DFT results

compound	system	method	remark	result
amorphous In-Ga-Zn oxide (In:Ga:Zn = 1:4:1)	Ga atom (bonded to 5 O at 1.88 to 2.15 Å), defect-free, quenched sample 7	r2SCAN with semicore states	such values missed their lab check; a learned potential made the glass; the sign means little, as η is near 1	quadrupole coupling C_Q of ⁷¹Ga 20.3 MHz
amorphous oxide of Ga and Zn in the atomic ratio 5:1	Ga atom (bonded to 5 O at 1.80 to 2.29 Å), defect-free, quenched sample 3	r2SCAN with semicore states	such values missed their lab check; a learned potential made the glass	quadrupole coupling C_Q of ⁷¹Ga 29.6 MHz
amorphous oxide of In and Ga in the atomic ratio 1:5	Ga atom (with a share of the trapped electrons; neighbours O at 1.84, 1.86 and 1.87 Å; nearest metal In at 2.58 Å; 1.82 Å from the defect) at an O vacancy holding one H (charge -1; as H on metal; the missing O was bonded to 1 In and 2 Ga; nearest metals Ga at 1.8 Å, In at 2.1 Å, Ga at 2.1 Å, Ga at 3.4 Å and Ga at 3.6 Å)	LAK on r2SCAN geometries	such values missed their lab check; a learned potential made the glass; metals trap two of the electrons, and in HSE06 such forms are almost never as stable as charge +1	quadrupole coupling C_Q of ⁷¹Ga 20.5 MHz; field-gradient asymmetry η 0.65
amorphous oxide of Ga and Zn in the atomic ratio 2:1	Ga atom (neighbours O at 1.83, 1.85 and 1.95 Å; H at 1.52 Å; nearest metal Ga at 2.72 Å; 1.52 Å from the defect) at an O vacancy holding one H (charge -1; as H on metal; the missing O was bonded to 3 Ga; nearest metals Ga at 1.6 Å, Ga at 1.7 Å, Ga at 2.2 Å, Zn at 3.3 Å and Ga at 3.5 Å)	DFT (r2SCAN)	such values missed their lab check; a learned potential made the glass; metals trap two of the electrons	quadrupole coupling C_Q of ⁷¹Ga -34.1 MHz; field-gradient asymmetry η 0.80